Computed values

Within r2SCAN meta-GGA, rock-salt SrO (Fm-3m) (-1.6% uniaxial strain along [111]) is found to have a frequency of the lowest Γ-point optical mode (negative values denote imaginary frequencies) of 216.9 cm^-1, a direction-averaged optical dielectric constant of 3.522, a long-wavelength refractive index n_∞ averaged over polarisation directions of 1.877 and an extraordinary minus ordinary refractive index of -0.007. As measured, unstrained SrO (Fm-3m) has a refractive index of 1.87 (average index). As measured, unstrained SrO (NaCl type, Fm-3m) has an electronic permittivity of 3.31. Within r2SCAN meta-GGA, ZnInGaZrN4 (No. 6) is found to have a frequency of the lowest Γ-point optical mode (negative values denote imaginary frequencies) of 99.09 cm^-1.